Calculated properties

Calculations on SnZnO2 in P4mm (P = 3 GPa) with PBE+D3(BJ) yield a lattice parameter a of 3.872 Å, a c of 15.62 Å, a mass per unit volume of 6.129 g/cm³, a nearest-neighbor distance averaged over all atoms of 2.095 Å, a smallest first-neighbour distance of zinc of 1.991 Å and a longest Zn–neighbour distance in the first coordination sphere of 2.023 Å.